Q: What does r²SCAN give for Ba$_{4}$Sn$_{3}$O$_{10}$ [Cmce] (remark: without LO-TO splitting)?
A: The highest zone-center phonon is 789 cm-1.

Q: What does r²SCAN give for Cu$_{2}$MgSiSe$_{2}$S$_{2}$ [C2] (remark: signs depend on the cell's orientation)?
A: The piezoelectric stress coefficient (e34) is 0.16 C/m² and the piezoelectric stress coefficient (e36) is 0.05 C/m².

Q: What does r²SCAN give for LaInTeO6 [P-31c] (at 600 K)?
A: The lattice thermal conductivity is 3.0 W/(m K), the isotopically pure lattice thermal conductivity is 3.0 W/(m K), the lattice thermal conductivity in 100 nm grains is 2.4 W/(m K), the lattice thermal diffusivity is 1.1 mm²/s, the isochoric heat capacity is 2.66 MJ/(m³ K) and the heat capacity weighted anharmonic linewidth percent of frequency is 3.0.

Q: What does r²SCAN give for aragonite-type LaBO$_{3}$ (at a temperature of 300 K)?
A: The lattice thermal conductivity (a) is 4.1 W/(m K), the lattice thermal conductivity (b) is 4.1 W/(m K) and the lattice thermal conductivity (c) is 4.1 W/(m K).

Task: estimate the r²SCAN result for Ca7H12Cl2 [P-6] (at 600 K).
Answer: cubic forces at classical thermal displacements percent of harmonic 27, four phonon percent of heat carrying phonons scattering 15 and tunnelling percent of conductivity 20

Q: What does HSE06+SOC give for Sr$_{3}$Al$_{2}$As$_{4}$ [C2/c]?
A: The undoped Seebeck coefficient with scattering by density of states (900 K) is 789 μV/K.

Task: estimate the r2SCAN+SOC result for p-type conduction in beta-Sr$_{2}$GeN$_{2}$ (remark: The undoped crystal's own electrons and holes change the coefficient by 10 μV/K or more up to 10²⁰ per cm³ at 300 K, up to 10²⁰ at 600 K and up to 10²⁰ at 900 K, and the second set's often at heavier doping and lower temperature too. Those values, of which some even have their sign reversed, hang on the overlap, and on giving electrons and holes the same relaxation time. r2SCAN can close a real gap. HSE06 gives these bands a gap of 0.01 eV).
Answer: Seebeck coefficient at 900 K (doping 1e+18 per cm³) -20 μV/K, Seebeck coefficient at 900 K (doping 1e+19 per cm³) -17 μV/K, Seebeck coefficient at 900 K (doping 1e+20 per cm³) 7 μV/K and Seebeck coefficient at 900 K (doping 1e+21 per cm³) 52 μV/K

Q: What does r²SCAN give for Li$_{2}$SnTeO$_{6}$ [Pnn2] (at a temperature of 300 K)?
A: The lattice thermal conductivity within one 100 nm grain (a) is 2.1 W/(m K), the lattice thermal conductivity within one 100 nm grain (b) is 2.4 W/(m K) and the lattice thermal conductivity within one 100 nm grain (c) is 2.4 W/(m K).

Q: What does r²SCAN give for ZnGeAs$_{2}$ [P$\bar{4}$m2] (at a temperature of 300 K)?
A: The cubic forces at classical thermal displacements percent of harmonic is 16, the four phonon percent of heat carrying phonons scattering is 10 and the tunnelling percent of conductivity is 0.00.

Q: What does r2SCAN+U give for Ga2AlCrO6 [R3] (at 300 K)?
A: The lattice thermal conductivity is 16 W/(m K), the isotopically pure lattice thermal conductivity is 16 W/(m K), the lattice thermal conductivity in 100 nm grains is 8.3 W/(m K), the lattice thermal diffusivity is 5.0 mm²/s, the isochoric heat capacity is 3.12 MJ/(m³ K) and the heat capacity weighted anharmonic linewidth percent of frequency is 1.3.

Task: estimate the r2SCAN+rVV10 result for AgGaSnS$_{4}$ [I$\bar{4}$] (at a temperature of 300 K).
Answer: lattice thermal conductivity within one 100 nm grain (a) 1.5 W/(m K), lattice thermal conductivity within one 100 nm grain (b) 1.5 W/(m K) and lattice thermal conductivity within one 100 nm grain (c) 1.7 W/(m K)

Task: estimate the r2SCAN+U result for K$_{2}$CoO$_{2}$ [P2$_{1}$/c].
Answer: rms displacement along one axis at 298 K (K) 0.138 Å, rms displacement along one axis at 298 K (Co) 0.116 Å and rms displacement along one axis at 298 K (O) 0.137 Å

Task: estimate the HSE06+SOC result for conduction electrons in ordered Hg$_{0.5}$Zn$_{0.5}$Te [Cm].
Answer: Seebeck coefficient at 900 K (doping 1e+18 per cm³) -302 μV/K and Seebeck coefficient at 900 K (doping 1e+19 per cm³) -139 μV/K

Task: estimate the r²SCAN result for LaNiSi2 [Cmcm].
Answer: percent change of axes for 1 percent of volume (a) 0.41, percent change of axes for 1 percent of volume (b) 0.29 and percent change of axes for 1 percent of volume (c) 0.30

Task: estimate the r2SCAN+rVV10 result for LaO(NO3) [Pcca].
Answer: vibrational free energy (50 K) 89 meV/atom, vibrational free energy (100 K) 86 meV/atom, vibrational free energy (200 K) 75 meV/atom, vibrational free energy (298 K) 57 meV/atom, vibrational free energy (600 K) -31 meV/atom and vibrational free energy (1000 K) -198 meV/atom

Q: What does r2SCAN+SOC give for electrons in Tl3ScF6 [Fm-3m]?
A: The Seebeck coefficient at 300 K (doping 1e+18 per cm³) is -609 μV/K, the Seebeck coefficient at 300 K (doping 1e+19 per cm³) is -411 μV/K, the Seebeck coefficient at 300 K (doping 1e+20 per cm³) is -220 μV/K and the Seebeck coefficient at 300 K (doping 1e+21 per cm³) is -67 μV/K.